Simulation summary

SrHf(PO4)2 (C2/m) / r2SCAN / net magnetic moment μ: 0.00 μB per atom
TlSc31O32(O2)16 (Cm) / r2SCAN / net magnetic moment μ: 0.00 μB per atom
sodium ditellurite (C2/c) / HSE06 / net magnetic moment μ: 0.00 μB per atom
BiCoO(AsO$_4$) (P$\bar{1}$) / r2SCANh / net magnetic moment μ: 0.00 μB per atom
Hf$_4$GaC$_2$ (hafnium gallium carbide) (R$\bar{3}$m) / r2SCAN / net magnetic moment μ: 0.00 μB per atom
Tm2GaGe (P21/m) / r2SCAN (remark: 4f moments left out) / net magnetic moment μ: 0.00 μB per atom
Cu$_2$HfGa intermetallic (Fm$\bar{3}$m) / r2SCANh / net magnetic moment μ: 0.00 μB per atom
cuprostibite (dicopper antimonide) / PBEsol / net magnetic moment μ: 0.00 μB per atom
LiIn$_5$O$_8$ (lithium indium oxide) (F$\bar{4}$3m) / r2SCAN+rVV10 / net magnetic moment μ: 0.00 μB per atom
Ca$_8$La$_8$Mn$_7$Fe$_8$ZrO$_{48}$ (P1) / HSE06 (remark: the magnetic order is undecided) / net magnetic moment μ: 0.76 μB per atom
Pd$_6$Se (palladium selenide) (Pnma) / r2SCAN / net magnetic moment μ: 0.00 μB per atom
Mg$_8$Sc$_{15}$VO$_{32}$ (magnesium scandium vanadium oxide) (R$\bar{3}$m) / PBE0 (remark: the magnetic order is undecided) / net magnetic moment μ: 0.04 μB per atom
Cd$_2$TeCl$_3$ (P2$_1$/c) / r2SCAN+D4 / net magnetic moment μ: 0.00 μB per atom
PuAg2 (P6/mmm) / r2SCAN / net magnetic moment μ: 0.00 μB per atom
Cu$_2$CdSiSe$_4$ (I$\bar{4}$2m) / r2SCAN+rVV10 / net magnetic moment μ: 0.00 μB per atom
ordered LiMg$_{0.5}$Hg$_{0.5}$ (F$\bar{4}$3m) / r2SCAN / net magnetic moment μ: 0.00 μB per atom
Y4Se3S2 (C2/m) / PBEsol / net magnetic moment μ: 0.00 μB per atom
Sc5Sb3 (P63/mcm) / r2SCAN (remark: the magnetic order is undecided) / net magnetic moment μ: 0.17 μB per atom
KMgCl3 (Pnma) / r2SCAN / net magnetic moment μ: 0.00 μB per atom
Ba$_8$Bi$_5$S (barium bismuth sulfide) (I$\bar{4}$) / r2SCAN+rVV10 / net magnetic moment μ: 0.00 μB per atom
K2Ga4O7 (C2/c) / r2SCAN+rVV10 / net magnetic moment μ: 0.00 μB per atom
ZnMoO4 (C2/m) / HSE06 / net magnetic moment μ: 0.00 μB per atom
Mg$_3$Hg$_{12}$RuS$_{16}$ (magnesium mercury ruthenium sulfide) (I$\bar{4}$3m) / r2SCANh / net magnetic moment μ: 0.12 μB per atom
CsCl-type YZn / PBEsol / net magnetic moment μ: 0.00 μB per atom
thortveitite-type magnesium diphosphate / r2SCAN+rVV10 / net magnetic moment μ: 0.00 μB per atom
beta-barium hexafluorozirconate / r2SCAN / net magnetic moment μ: 0.00 μB per atom
BaCuSn$_2$ intermetallic (Cmcm) / r2SCAN / net magnetic moment μ: 0.00 μB per atom
AuAlS$_2$ (gold aluminum sulfide) (P3m1) / r2SCAN / net magnetic moment μ: 0.00 μB per atom
Cu$_2$SiSeS$_2$ (Imm2) / r2SCAN / net magnetic moment μ: 0.00 μB per atom
Y$_2$Tc$_3$Al intermetallic (R$\bar{3}$m) / r2SCAN / net magnetic moment μ: 0.00 μB per atom
BiSc$_{17}$Ir$_6$O$_{36}$ (bismuth scandium iridium oxide) (P1) / r2SCANh / net magnetic moment μ: 0.00 μB per atom
Na$_2$ReO$_3$ (sodium rhenium oxide) (P6$_3$/mcm) / r2SCAN+rVV10 / net magnetic moment μ: 0.00 μB per atom